Simulation summary

one H2O molecule incorporated in a-InGaZnO4 (intact or as two OH groups) (at a site beside a void where it rests at charge 0 as two hydroxyls, with O bonded to Zn at 2.09 Å, In at 2.16 Å, In at 2.56 Å, and O bonded to In at 2.16 Å, In at 2.18 Å, Fermi level at the conduction band minimum, against water vapour) was studied in HSE06 (remark: a learned potential made the glass; not checked against measurements, and a related check on crystals missed; without dispersion; one site in one model), where its E^f (q = 0) equals -0.66 eV.

an O vacancy with added NH near the a-HfO2/a-In2O3 interface (depth in a-HfO2 = 5.4 Å, relative to interface 1) was studied in r2SCAN (remark: one site in one model; a metastable level in HSE06; the same calculation in HSE06 missed its lab check), where its (+1/0) charge transition level above the VBM of amorphous In2O3 equals 0.33 eV.

Within ωB97M-V//ωB97X-D3(BJ), the gas-phase dissociation GeF⁻ → Ge⁻ + F (remark: not checked against measurements) is found to have a ΔE_diss(0 K) of 5.03 eV.

Co(CO)3(NO) adsorbed on Si(100)-(2×1), with one H on each dimer atom (coverage 0.85 per nm², intact) was studied in r2SCAN+rVV10 (remark: not checked against measurements; at best metastable, as a reacted form is lower in r2SCAN+rVV10), where its binding energy to the surface (negative if bound) equals -0.32 eV.